DFT results

Calculations on randomly placed Mg atoms on Ru sites in RuAl in Pm-3m (11.8 per 100 lattice sites, or 24% of the Ru sites) with DFT-PBEsol yield a r.m.s. atomic displacement √⟨u²⟩ relative to the lattice sites of 0.16 Å and a largest eigenvalue of the strain tensor relative to the volume-matched perfect crystal, in any cell, accurate to within 2 points of 0.4 %.